DFT results

compound	case	theory	remark	percolation barrier for permeation through the glass, measured from the free gas [eV]	energy barrier for diffusion along the easiest path through the glass (highest point minus lowest-energy site) [eV]
amorphous carbon hydrogenated to 36 at.% H (model composition C96H54)	one Ar atom, bottleneck geometry for a single cell: centre to nearest atom of the empty glass 1.46 Å, shortest guest–glass separation Ar···H 1.93 Å	rev-vdW-DF2 on r2SCAN+rVV10 geometries	not checked against measurements; the glass is a bond-switching model	3.08	3.35
SiOCN glass (H atomic fraction 11%, model stoichiometry Si40O40N18C10H14)	one H2 molecule, bottleneck of a single cell, ring of 9 Si + 6 N + 3 O, center 1.67 Å from nearest unperturbed host atom, min. contact H–H 1.83 Å	rev-vdW-DF2 on r2SCAN+rVV10 geometries	not checked against measurements; the glass is a bond-switching model	0.29	0.45
amorphous fluorinated silicon oxide (SiOF) with 7 at.% fluorine (simulation cell Si36F8O68)	one N2 molecule, at the bottleneck of one cell, in a ring of 9 Si and 9 O atoms, centered 1.68 Å from the nearest atom of the unperturbed glass, shortest contact N–F 2.48 Å	rev-vdW-DF2 on r2SCAN+rVV10 geometries	not checked against measurements; the glass is a bond-switching model	0.98	1.24
SiO2 glass	one HF molecule, single-cell bottleneck in a ring containing 10 silicon and 10 oxygen atoms, center-to-nearest-atom distance 2.52 Å in the pristine glass, closest approach 2.42 Å between H and O	rev-vdW-DF2 on r2SCAN+rVV10 geometries	not checked against measurements; a learned potential made the glass; a lower path may be missing	-0.23	0.18